DFT results

[PW91] Ag3Sb (Pmmn), (100) surface, film thickness 12.0 Å: near-Fermi-level density of states (DOS, window half-width ≈ 0.2 eV) = 0.274 states/eV per atom
[DFT (PBEsol)] GaTe, two-dimensional structure: a-axis lattice constant = 4.058 angstrom, height difference Δz between the highest and lowest atoms = 4.981 angstrom
[DFT-LDA] tetragonal WSi2 (I4/mmm), As substituting for Si, 1 in 18: a-axis lattice constant = 3.196 angstrom, cell length c = 7.804 angstrom, average bond length at the dopant site (10 nearest neighbors) = 2.632 angstrom, change in average atomic volume = 0.886 %
[PBE+D3(BJ)] β-Si3N4, (0001) surface, film thickness 7.3 Å: ionization energy = 5.57 eV
[DFT (r2SCAN)] Hf4ZrC5 (C2/m), (110) surface, 6.2 Å film: work function Φ = 3.56 eV
[DFT (PBE)] CdSnO3 (C2/m), (100) surface, 11.6 Å film: mean nearest-neighbour distance = 2.102 angstrom, film thickness measured between the outermost atomic centers = 10.61 angstrom, shortest interatomic distance = 2.019 angstrom
[SevenNet-l3i5 (machine-learned potential)] In3Ga3Te5Se (Pm): cell volume per atom = 28.2 Å3/atom
[HSE06@PBE] α-cristobalite GeO2 (P41212), (001) surface, 7.2 Å film: CBM depth below vacuum = 5.61 eV